When Al2Si9C9O4 (P3m1) is calculated with G₀W₀@r²SCAN, the calculated G₀W₀ quasiparticle band gap is 1.97 eV.
When Cr4C3N (P-6m2) is calculated with DFT (r2SCAN), the V/N is 8 Å^3/atom.
We ran DFT (r2SCAN) on AlGd3O (Pm-3m) and found that its formation energy is -1.4 eV per atom.
When Ca2As2O7 (P41212) is calculated with DFT (r2SCAN), the V/N is 13 Å^3/atom.
We ran hybrid DFT (HSE06) on Sn5Mg2Se12 (P2/m) and found that its calculated energy band gap is 1.1 eV.
When the Ta2ZnO6 (110) surface (P42/mnm) is calculated with DFT (r2SCAN), the E_vac − E_VBM is 7.9 eV.
We ran DFT (PBEsol) on the CuNi2Si (213) surface (I4/mmm) (no spin) and found that its work function Φ is 4.8 eV.
We ran DFT (r2SCAN) on monazite-type VLaO4 and found that its magnetization M is 0.0 μB/atom.